crystal & symmetry & theory & calculated smallest direct gap [eV] \\
\hline
cotunnite-type CaH2 & Pnma & DFT-HSE06 & 4.923 \\